Computed values

With SCAN0, we obtain for InGaAlAs3 [C2] a calculated widest gap near the Fermi level of 2.165 eV and a calculated gap between filled and empty levels of 2.165 eV.
Calculations on SnSi7Ge8 [P3m1] with HSE06 yield a calculated widest gap near the Fermi level of 0.745 eV and a calculated gap between filled and empty levels of 0.745 eV.